First-principles data

r2SCAN gives MgZnS2 in Pna21, No. 33 a calculated density of 3.03 g/cm3, a signed distance to the hull of all other phases (positive above) of 21 meV/atom and a cohesive energy Ec of 3.57 eV atom⁻¹.
vdW-DF-cx gives Nd2N in R-3m, No. 166 a calculated density of 7.12 g/cm3, a signed distance to the hull of all other phases (positive above) of 58 meV/atom and a DOS(EF) of 0.72 per eV per atom.
r2SCAN gives Sr3CaO4 in Cmmm, No. 65 a calculated density of 4.67 g/cm3, a signed distance to the hull of all other phases (positive above) of 27 meV/atom and a cohesive energy Ec of 5.36 eV atom⁻¹.
r2SCAN gives Heusler CuAuZn2 in Fm-3m a calculated density of 11.49 g/cm3, a signed distance to the hull of all other phases (positive above) of 15 meV/atom, a cohesive energy Ec of 2.72 eV atom⁻¹ and a DOS(EF) of 0.23 per eV per atom.
r2SCAN predicts that Fe3NiN in Pm-3m, No. 221 has a calculated density of 7.47 g/cm3, a signed distance to the hull of all other phases (positive above) of 57 meV/atom, a cohesive energy Ec of 4.74 eV atom⁻¹ and a DOS(EF) of 0.73 per eV per atom.
r2SCAN predicts that ScGeSi in Cmcm, No. 63 has a calculated density of 4.56 g/cm3, a signed distance to the hull of all other phases (positive above) of 51 meV/atom, a cohesive energy Ec of 4.74 eV atom⁻¹ and a DOS(EF) of 0.34 per eV per atom.
revTPSS gives TcIn in I4/mmm a calculated density of 9.61 g/cm3 and a DOS(EF) of 0.51 per eV per atom.
In experiments on Cu2ZnGeS4 (I-42m), the density is 4.354 g/cm³ (stannite, 300 K, X-ray). r2SCAN gives stannite CZGS a calculated density of 4.41 g/cm3, a signed distance to the hull of all other phases (positive above) of -1 meV/atom and a cohesive energy Ec of 3.68 eV atom⁻¹.